Simulation summary

BaCaO6Pd2 (Amm2) / DFT (LDA) / computed band gap Eg 0.55 eV
InPt2Si2 (C2/m) / hybrid DFT (HSE06) / computed band gap Eg 0.00 eV